DFT results

## triclinic K2Al2As2O (P-1, #2)
SevenNet-0+D3(BJ) (machine-learned potential) results
volume: 22.5 Å³/atom